Computed values

* β-Si3N4(0001) covered with NH2 (6.0 nm⁻²) and NH (6.0 nm⁻²), band of the bend of NH bonded to two Si (the lower in wavenumber of 2 such; 3 modes per cell) at the reacting site before the step N-H* + HfI4 → N-HfI3* + HI, cell area 1.5 nm²: PBEsol (remark: such values missed their lab check in r2SCAN+rVV10) harmonic wavenumber (intensity-weighted mean) 833 cm-1
* bare Co(0001) surface, band of the symmetric Co-Cl stretch of Cl bonded to three Co (mixed with the motion of the slab's own bonds; one mode per cell) at the reacting site after the step MoO2Cl2 → MoO2Cl* + Cl*, cell area 0.8 nm²: PBEsol (remark: such values missed their lab check in r2SCAN+rVV10; the product may have lower forms) harmonic wavenumber 313 cm-1
* bare Cu(111), band of the bend of CH bonded to two C and Cu (mixed with the bend of CH bonded to two C; the 3rd highest in wavenumber of 8 such; 2 modes per cell) at the reacting site after the step RuCp2 → Ru(C5H5)* + C5H5*, 0.9 nm² cell: r²SCAN+rVV10 (remark: such values missed their lab check in r2SCAN+rVV10; the product may have lower forms) harmonic wavenumber (intensity-weighted mean) 1053 cm-1
* bare Ru(0001) surface, band of the rock of CH3 bonded to N (mixed with the antisymmetric N-C stretch of CH3 bonded to N; the 3rd highest in wavenumber of 3 such; 2 modes per cell) at the reacting site before the step NMe2* + H* → HNMe2 (earlier: HNMe2 dissociates at a bond to H), cell area 1.0 nm²: rev-vdW-DF2 (remark: such values missed their lab check in r2SCAN+rVV10) harmonic wavenumber (intensity-weighted mean) 1021 cm-1